Simulation summary

| compound | case | method | remark | result |
|---|---|---|---|---|
| Si3Ge (P-4m2) with Sb on 0.694% of the Si sites (2.5×10²⁰ cm⁻³) | ordered alloy, periodic array of neutral dopants, site beside 2 Si and 2 Ge, at the undoped r2SCAN lattice, site symmetry mm2, no spin-orbit coupling | LAK on r2SCAN geometries | not checked against measurements; another form is close in energy, and other methods may prefer it | energy of the conduction valley at 0.33 of the way from Γ to Z relative to the band edge (undoped host) 0.156 eV; change on doping in the energy of the conduction valley at 0.33 of the way from Γ to Z relative to the band edge -0.001 eV |
| bare W(110) | ordered monolayer of the alkyne C6H10 (R-C≡CH → RCC* + ½ H2, R = butyl) | rev-vdW-DF2 | not checked against measurements; a small difference, which magnifies errors | reaction energy per added molecule (on going from 3.54 to 4.04 per nm², negative if favourable) -3.0 eV; reaction energy per added molecule (on going from 4.04 to 4.72 per nm², negative if favourable) -3.8 eV |
| α-cristobalite SiO₂(101) surface with 4.9 single silanols/nm² | etch step (*CH2)(*O)2SiF + HCl(g) → (*CH2)(*O)SiClF + *OH (HCl breaking the Si-O back bond; CH2 in place of one of the site's O neighbours), periodic slab with a lateral area of 1.63 nm² | HSE06-D3(BJ)//r2SCAN+rVV10 | r2SCAN+rVV10 missed its lab check on barriers | activation barrier (from the adsorbed state) 1.53 eV; transition-state energy (relative to the separated reactants) 1.15 eV; reverse barrier 0.37 eV |
| a-HfSiO₄ | reaction Si-O + H2O → Si-OH + H-O of one molecule with one Si-O bond, at one 1.61 Å bond picked as typical, with the attacked Si bonded to 4 O, and the leaving O to 1 Si and 2 Hf at angles of 96° and 159° to the bond, at the transition state | r2SCAN+rVV10 | a learned potential made the glass; other bonds change too; the attacked bond doesn't fully break | Bader charge of the attacked Si 3.23 e; Bader charge of the leaving O -1.46 e; Bader charge of the molecule's O -1.38 e; Bader charge of the transferred H 0.64 e |